Computed values

Q: What does DFT-PBEsol give for Ni on the In site in Ti3InS6 (space group R-3, #148) (1 of 4 replaced)?
A: The substitution energy E_sub is 0.52 eV.